Simulation summary

amorphous In-Ga-Zn oxide (In:Ga:Zn = 1:2:1), H atom (neighbours Ga at 1.56 Å (which has 3 O); nearest O at 2.73 and 2.87 Å) at an O vacancy holding one H (charge 0; as H on metal; the missing O was bonded to 1 In and 2 Ga; nearest metals Ga at 1.8 Å, Ga at 2.3 Å, Ga at 3.1 Å, In at 3.4 Å and Ga at 3.5 Å) / r2SCAN (remark: not checked against measurements; a learned potential made the glass; this form is never the stable one in HSE06) / ¹H isotropic hyperfine coupling constant: 13.4 MHz / ¹H hyperfine coupling tensor principal component (smallest in magnitude): 10.9 MHz / ¹H hyperfine coupling tensor principal component (intermediate in magnitude): 11.2 MHz / ¹H hyperfine coupling tensor principal component (largest in magnitude): 18.1 MHz